DFT results

Calculations on an O atom (bonded to 2 In and 1 Ga; 3.76 Å from the defect) at an O vacancy (charge 0; the missing O was bonded to 1 In and 2 Ga; nearest metals Ga at 1.4 Å, In at 1.9 Å, Ga at 2.0 Å, In at 3.5 Å and In at 3.6 Å) in amorphous In-Ga-Zn oxide (In:Ga:Zn = 4:1:1) with LAK on r²SCAN geometries (remark: such values missed their lab check; a learned potential made the glass) yield a ¹⁷O QCC (C_Q) of 4.64 MHz.
Calculations on atomic H adsorbed on Rh(111) precovered with 1.3 (Cp) per nm² (1.57 nm² cell) with optB88-vdW//rev-vdW-DF2 (remark: the same calculation in rev-vdW-DF2 missed its lab check on clean surfaces; the clean surface's cell may differ in width) yield a change in adsorbate binding energy from the clean surface (positive = weakened, negative = strengthened) of 0.00 eV.
Calculations on InAs (F-43m) with Be on 3.7% of the In sites (6.6×10²⁰ cm⁻³) (periodic array of neutral dopants, at the undoped r2SCAN+rVV10 lattice, no spin-orbit coupling) with TASK on r²SCAN geometries (remark: not checked against measurements) yield an energy difference between the valence band edge and the Fermi level (Ev − EF) of 0.198 eV and a height of the conduction-band minimum (CBM) above the Fermi energy of 0.897 eV.
Calculations on the surface reaction CH3NH_ads → CH3_ads + NH_ads at the Al/Rh-terminated (110) surface of RhAl with rev-vdW-DF2 (remark: this method missed its lab check) yield a reaction barrier measured from the adsorbed reactant of 1.66 eV.
Calculations on gaseous WO(NMe2) (name: (dimethylamido)oxotungsten) with ωB97M-V//ωB97X-D3(BJ) (remark: a ground state's spin is unsure) yield an E(anion//anion) − E(anion//neutral) of -0.06 eV.
Calculations on an O atom (bonded to 2 Si at 1.61 to 1.64 Å with an angle of 161°; 3.1 Å from the defect's centre; 0.7 Å into the amorphous SiO2 from the interface) at a Si dangling bond (backed by three Si, a centre of the Pb family) (charge 0; spin moment 1 μB; 0.8 Å into the Si from the interface) in a stack of nitrided SiO2/Si(110) with HSE06 (remark: one small model of the interface) yield an O IAO charge (ground state) of -0.90 e.
With r²SCAN-D4//ωB97X-D3(BJ), we obtain for the gas-phase dissociative electron attachment e⁻ + SnMe2(CF3) → SnMe2⁻ + CF3 (remark: not checked against measurements) a thermodynamic threshold energy at 0 K of 0.81 eV.
Calculations on a short-circuited metal-insulator-metal stack (metal: Pd(111), insulator: wurtzite ZnO(0001)) (8 cation planes thick, fcc Pd strained to fit the film, abrupt single-domain model) with RPBE on r²SCAN+rVV10 geometries (remark: the same calculation in r2SCAN+rVV10 missed its lab check; sensitive to spin; a band edge is near the Fermi level in r2SCAN+rVV10, so carriers may spill into the film; includes any change in the interface's bonding) yield an n-type Schottky barrier for P away from the electrode relative to P toward it of -0.14 eV.
Calculations on interstitial chlorine in amorphous indium gallium zinc oxide (In:Ga:Zn = 2:1:1) (at a site where it rests at charge -1 as a chloride ion, with Cl bonded to Zn at 2.33 Å, Zn at 2.60 Å, Fermi level at the conduction band minimum, against ½Cl2) with DD-PBE0 (remark: a learned potential made the glass; not checked against measurements; one site in one model) yield a defect formation energy E^f[X^q] for q = -1 of -1.55 eV.
Calculations on the reaction 3 Rh(C2H4)2Cp(g) + 8 SiH2I2(g) → Rh3Si4(s) + 3 CpH(g) + 4 SiI4(g) + 6 C2H4(g) + 13/2 H2(g) with optB88-vdW//rev-vdW-DF2 (remark: this method missed its lab check, putting depositions too far uphill) yield an electronic reaction energy ΔEr of -4.31 eV, a reaction free energy ΔG(T = 200 °C, pi = 1 bar for each gas) of -9.38 eV, a reaction free energy ΔG(T = 300 °C, pi = 1 bar for each gas) of -10.37 eV and a reaction free energy ΔG(T = 400 °C, pi = 1 bar for each gas) of -11.35 eV.
With r²SCAN, we obtain for a Ga atom (bonded to 4 O; to 5 O without the defect; 2.51 Å from the defect) at an O vacancy (charge +2; the missing O was bonded to 2 In, 1 Ga and 1 Zn; nearest metals Zn at 2.1 Å, In at 2.4 Å, Ga at 2.5 Å, In at 2.7 Å and Zn at 3.3 Å) in amorphous indium gallium zinc oxide with an atomic ratio of In:Ga:Zn = 3:1:1 (remark: such values missed their lab check; a learned potential made the glass; includes a lasting rearrangement of the glass) a C_Q(⁷¹Ga) of 16.3 MHz and an asymmetry parameter η of the electric field gradient tensor of 0.33.
Calculations on a 3-atom Sb cluster on bare TiN(111), ending in Ti (lowest flat-lying form) with PBEsol (remark: includes a change of the slab's own moment; the slab's magnetism may be an artefact) yield a shortest Sb-Sb bond length in the cluster of 3.41 Å, a d_min(Ti_surf) of 2.77 Å, a Bader charge transfer from the cluster to the support (positive when the cluster loses electrons) of -2.31 e, a cluster-projected net spin moment, Hirshfeld scheme of 0.0 μ_B and an adhesion energy of the cluster to the support, without cluster relaxation energy (positive = attractive) of 12.82 eV.
Calculations on rock salt Ga0.75Sc0.25N with Lu on 8.33% of the cation sites (stress-free, one quasi-random Ga32Sc12Lu4N48 cell) with HSE06 on r²SCAN+rVV10 geometries (remark: this method missed its lab check) yield a calculated bandgap (counting any defect levels) of 2.44 eV.
With vdW-DF2, we obtain for H2S adsorbate on a clean NiSi(010) substrate, space group Pnma (No. 62, standard setting), b shortest (coverage 0.89 per nm², reacted: split into SH (on Si) and H (on Si), 1 S-H bond opened) (remark: not checked against measurements; the thin slab distorts; the surface is metastable, as it has a lower form; other products may be lower) an adsorption energy of the reacted state relative to the gas-phase molecule (negative if exothermic) of -1.43 eV.
With ωB97M-V//ωB97X-D3(BJ), we obtain for gaseous TaH2Cl⁻ (quartet, anion of: chlorodihydridotantalum) (remark: a ground state's spin is unsure) an E_elec(S = 1/2) − E_elec(S = 3/2) of 0.11 eV.
With HSE06 on r²SCAN+rVV10 geometries, we obtain for Al(Hf) substitutional point defect at the 180° domain wall with (100) wall plane in FE orthorhombic Pca2_1 Hf0.5Zr0.5O2 (with the tetragonal pattern reversed and the polar layers in register, cations ordered in planes that alternate along c, charge -1, defect at (0, 0, 0) of the non-polar parent's cell, one defect per 51 Å² of wall, wall moving with oxygen crossing the cation plane) (remark: not checked against measurements; the wall slides freely from some places; uncorrected for its images' field, which can attract the wall) a highest overall energy barrier for domain-wall motion past the defect in the easier direction of 0.366 eV and a largest overall uphill energy for the domain wall to get past the defect, harder of the two directions of 0.534 eV.
With r²SCAN+rVV10, we obtain for rs-MgO (16-f.u. supercell, 1 Mg replaced with Sr) (stress-free) (remark: not checked against measurements) an energy relative to 0.937 rock-salt MgO + 0.063 rock-salt SrO of 164.7 meV per formula unit.
Calculations on an O atom (bonded to 1 In, 1 Ga and 2 Zn; 3.69 Å from the defect) at interstitial H (charge -1; as a hydroxyl; nearest metals In at 2.6 Å, In at 2.6 Å, Ga at 2.7 Å, Ga at 2.8 Å and In at 2.8 Å) in InGaZnO4 (amorphous, low density, 5.24 g/cm³) with r²SCAN (remark: such values missed their lab check; a learned potential made the glass; metals trap two of the electrons, and in HSE06 such forms are almost never as stable as charge +1) yield a ¹⁷O QCC (C_Q) of -1.92 MHz and an asymmetry parameter η of the electric field gradient tensor of 0.83.
With r²SCAN+rVV10, we obtain for monolayer α-In2Se3 (tetrahedral side up) atop monolayer α-In2Se3 (tetrahedral side down) in the AbBcA BaCcB arrangement (at -1% biaxial strain, sites lettered from the bottom, anions in capitals) (remark: not checked against measurements; a layer's own planes slip at some shifts, so it may keep its form only by symmetry) a spacing of the atomic planes bounding the van der Waals gap of 3.095 Å, a potential step ΔV (upper minus lower vacuum) of 16.8 mV, a rigid-layer shear (C) mode frequency of 12.0 cm⁻¹, an interlayer breathing mode frequency in the rigid-layer approximation of 21.1 cm⁻¹, an atom-averaged electrostatic potential of the upper layer minus that of the lower layer of 16.6 mV and a net electron gain of the top layer from the bottom layer of -0.59 ×10¹² cm⁻².
With r²SCAN with a full core hole, we obtain for an O atom (neighbours Ga at 1.82 Å (which has 4 O), Ga at 1.91 Å (5 O), Ga at 1.93 Å (5 O); 2.64 Å from the defect) at an O vacancy (charge +2; the missing O was bonded to 3 Ga; nearest metals Ga at 2.6 Å, Ga at 2.8 Å, Ga at 2.8 Å, Ga at 3.0 Å and Ga at 3.2 Å) in amorphous form of Ga2O3 (1 eV broadening, energy scale calibrated to ZnO's measured peak) (remark: not checked against measurements; a learned potential made the glass) a σ_peak (O K-edge absorption, 1st of 3 peaks) of 1.59 Mb, an O K-edge XANES peak height (absolute cross section, 2nd of 3 peaks) of 0.60 Mb and an O K-edge XAS peak height (absolute cross section, 3rd of 3 peaks) of 0.64 Mb.
With r²SCAN+rVV10, we obtain for ZrO2:C (Pca2₁, C on 6.25% of cation sites) (stress-free, one quasi-random Zr30C2O64 cell, single domain, axis 1 the long one and 3 along the polarization as counted from fluorite) (remark: not checked against measurements) a stress-form piezoelectric constant (e33) of -0.86 C/m², a stress-form piezoelectric constant (e31) of -1.24 C/m², a stress-form piezoelectric constant (e32) of -1.32 C/m², a stress-form piezoelectric constant (e15) of -0.18 C/m² and a stress-form piezoelectric constant (e24) of 0.57 C/m².
Calculations on As on Si's site next to C on Si's site in alpha-quartz SiO2 (P3221) (charge +1) with r²SCAN (remark: such values missed their lab check) yield a Si 2p XPS binding energy shift from the pristine host (initial-state approximation, one atom 3.2 Å away from the defect center) of 1.41 eV, an O 1s XPS binding energy shift from the pristine host (initial-state approximation, one atom 3.3 Å away from the defect center) of 1.50 eV, a Si 2p XPS binding energy shift from the pristine host (initial-state approximation, one atom 3.5 Å away from the defect center) of 1.48 eV, a Si 2p XPS binding energy shift from the pristine host (initial-state approximation, one atom 3.6 Å away from the defect center) of 0.87 eV, a Si 2p XPS binding energy shift from the pristine host (initial-state approximation, one atom 3.9 Å away from the defect center) of 1.43 eV and a Si 2p XPS binding energy shift from the pristine host (initial-state approximation, one atom 4.0 Å away from the defect center) of 0.85 eV.
Calculations on the Si adatom on the Si-terminated (001) surface of MnP-type RhSi (ideal cut, lowest-energy termination) with PBEsol (remark: the same calculation in r2SCAN missed its lab check on pure metals' adatoms; its lowest form is Si vacancy plus 2 × Si adatom; a lower path may exist; a lower form of the defect may exist; this ideal face wouldn't be stable in equilibrium) yield a hopping barrier across [010] of 1.13 eV and an ETS − E(unreconstructed defect) for migration across [010] of 1.05 eV.
With r²SCAN ΔSCF, we obtain for Ge on Si's site next to interstitial H in 4H-SiC (P63mc) (4H polytype, charge +1, on the Si site with 4 C at 1.89 to 1.90 Å, atom: C with 1 H at 1.11 Å, 3 Si at 1.93 to 2.03 Å and 1 Ge at 2.04 Å, 1.1 Å from the defect) (remark: such values missed their lab check; it made C-H's shift too negative) a C 1s binding energy shift with respect to the corresponding site in the pristine bulk of 1.47 eV and a C 1s binding energy minus its site-averaged value in the defect-free lattice of 1.50 eV.